First-principles data

BLYP run on Zn2MgTe3 [Cmc2_1, orthorhombic], (010) surface plane, film 11.4 angstroms in thickness finished: electron affinity (EA) = 3.05 eV
r2SCAN run on Fe13Ge3 [Pm-3m, cubic], beryllium incorporated on the iron sublattice (site 1 of 4), substituted fraction x = 1/26 finished: density of states N(E) averaged over approximately E_F ± 0.4 eV = 0.680 states/eV per atom, spin polarization near the Fermi level = -48.44 %, maximum site-projected spin moment = 2.892 Bohr magnetons
SCAN run on NaGeP [R3m, rhombohedral], neutral sodium interstitial, relative to the pure elements, supercell of 48 atoms (remark: doubtful: it includes the strain energy of another functional's geometry) finished: ΔE_f = 1.34 eV
HSE06 run on HPbOI [C2/m, monoclinic], freestanding sheet, 1-layer finished: electron affinity (EA) = 2.76 eV
r2SCAN run on MgSiO3 post-perovskite [Cmcm], Rh substituting for Mg, 1 in 12 finished: net μ_spin per cell = 1 Bohr magnetons, maximum site-projected spin moment = 0.706 Bohr magnetons
HSE06 run on Mo2Hg2O7 [P-1, triclinic] finished: calculated widest gap in the density of states around E_F = 3.398 eV, calculated HOMO-LUMO gap = 3.398 eV
r2SCAN run on CoRu5Ta2 [P4/mmm, tetragonal] finished: length of lattice vector a = 3.848 Å, length of lattice vector c = 7.636 Å, mass per unit volume = 13.60 g/cm³, average nearest-neighbor distance ⟨d_NN⟩ = 2.687 Å, average distance between Ta and its 12 nearest neighbours = 2.714 Å
HSE06 run on Ga2IrSr2 [C2/m, monoclinic], (010) surface plane, film 8.7 angstroms in thickness finished: work function Φ = 3.00 eV